Computed values

When cubic NaLaHfSnO6 [F-43m] is calculated with r2SCAN meta-GGA, the enthalpy of formation is -2.92 eV atom⁻¹. Experiment gives MgO (Fm-3m) a formation enthalpy of -601.7 kJ/mol, or -3.1181 eV/atom (298 K, coarse-crystalline). We ran DFT (PBE) on cubic MgO [Fm-3m] and found that its enthalpy of formation is -2.69 eV atom⁻¹. We ran r2SCAN meta-GGA on NbIrSi [Pnma] (remark: doubtful: it includes the strain energy of another functional's geometry) and found that its enthalpy of formation is -0.92 eV atom⁻¹. When orthorhombic CdSn2ZnO4 [Imm2] is calculated with r²SCAN+D3(BJ), the enthalpy of formation is -1.23 eV atom⁻¹. When monoclinic SiCO4 [P2_1] is calculated with rSCAN, the enthalpy of formation is -1.97 eV atom⁻¹. We ran DFT (PBEsol) on tetragonal Pb2SnZrO6 [P4/mmm] and found that its enthalpy of formation is -1.99 eV atom⁻¹. We ran MACE-MPA-0 (machine-learned potential) on trigonal PbGe7 [P3m1] and found that its enthalpy of formation is 0.10 eV atom⁻¹. When TiNbCSi [R3m] is calculated with DFT (PBEsol), the enthalpy of formation is -0.66 eV atom⁻¹. We ran DFT-LDA on trigonal Ga4PAsSb2 [P3m1] and found that its enthalpy of formation is -0.17 eV atom⁻¹. When orthorhombic Nb3V2N5 [Amm2] is calculated with LAK (remark: doubtful: it includes the strain energy of another functional's geometry), the enthalpy of formation is -1.20 eV atom⁻¹. When monoclinic Zr2CN [Pm] is calculated with SCAN (remark: doubtful: it includes the strain energy of another functional's geometry), the enthalpy of formation is -1.39 eV atom⁻¹. When rhombohedral AgCu2Sn [R3m] is calculated with r2SCAN meta-GGA, the enthalpy of formation is 0.12 eV atom⁻¹. We ran SCAN on trigonal Si3Ge5 [P3m1] (remark: doubtful: it includes the strain energy of another functional's geometry) and found that its enthalpy of formation is 0.03 eV atom⁻¹. We ran DFT (PBE) on orthorhombic FeCoSi4 [Cmce] and found that its enthalpy of formation is -0.40 eV atom⁻¹. When orthorhombic PtCu2Al3 [Fmm2] is calculated with DFT-LDA (remark: doubtful: it includes the strain energy of another functional's geometry), the enthalpy of formation is -0.34 eV atom⁻¹. Experimentally, TiO2 (I41/amd) has a formation enthalpy of -939.7 kJ/mol (anatase, 298 K). We ran MACE-MPA-0 (machine-learned potential) on anatase TiO2 [I4_1/amd] (starting from the C2/c structure) and found that its enthalpy of formation is -3.21 eV atom⁻¹. We ran PBE+D3 on rhombohedral P2Se3 [R-3m] and found that its enthalpy of formation is 0.02 eV atom⁻¹. When tetragonal HfNbCN [P4/mmm] is calculated with DFT (PBEsol), the enthalpy of formation is -1.28 eV atom⁻¹. When orthorhombic AlPTe4 [I222] is calculated with DFT (PBEsol) (remark: doubtful: it includes the strain energy of another functional's geometry), the enthalpy of formation is 0.04 eV atom⁻¹. We ran DFT (PBEsol) on tetragonal ZrFeBC [P4mm] and found that its enthalpy of formation is -0.43 eV atom⁻¹. When triclinic In5BP2As4 [P1] is calculated with PET-OMAD-S+D3(BJ) (machine-learned potential), the enthalpy of formation is 0.03 eV atom⁻¹. Experimentally, Cd3Sb2 (phase not stated) has a formation enthalpy of -4 kcal/mol (298 K). We ran SevenNet-l3i5 (machine-learned potential) on cubic Cd3Sb2 [Pn-3m] and found that its enthalpy of formation is 0.03 eV atom⁻¹. We ran DFT-LDA on monoclinic BaSrTe2O6 [Pm] and found that its enthalpy of formation is -2.24 eV atom⁻¹. We ran RPBE on Mg2TiGeO6 [R3] (remark: doubtful: it includes the strain energy of another functional's geometry) and found that its enthalpy of formation is -2.30 eV atom⁻¹. When Sr2Pb2O3S [Fmm2] is calculated with rev-vdW-DF2, the enthalpy of formation is -1.83 eV atom⁻¹. When In3Ga3AlP7 [R3m] is calculated with PET-MAD-S 1.6+D3(BJ) (machine-learned potential), the enthalpy of formation is -0.44 eV atom⁻¹. When Sb2Se3 (Pnma) is measured, the formation enthalpy is -127.7 kJ/mol (298 K). We ran DFT (PBE) on hexagonal Sb2Se3 [P6_1] (remark: doubtful: it includes the strain energy of another functional's geometry) and found that its enthalpy of formation is -0.15 eV atom⁻¹. We ran r²SCAN+rVV10 on tetragonal NaCuSe [P4/nmm] and found that its enthalpy of formation is -0.71 eV atom⁻¹. When Cd2AsBr [P3m1] is calculated with DFT-LDA (remark: doubtful: it includes the strain energy of another functional's geometry), the enthalpy of formation is -0.33 eV atom⁻¹. When MgNi4O8 [R-3m] is calculated with DFT (PBEsol), the enthalpy of formation is -1.12 eV atom⁻¹. When orthorhombic Ba3SrHf2O8 [Amm2] is calculated with MACE-MPA-0 (machine-learned potential), the enthalpy of formation is -3.30 eV atom⁻¹. When orthorhombic Sc2GaAl [Cmmm] is calculated with MACE-MPA-0 (machine-learned potential), the enthalpy of formation is -0.51 eV atom⁻¹.